DFT results

r2SCAN+rVV10 gives YSbBr6 (C2) an exfoliation energy normalised by in-plane area of 10.6 meV/Å², an energy cost per atom of exfoliating a layer of 57 meV atom⁻¹ and a monolayer ionization energy of 7.01 eV.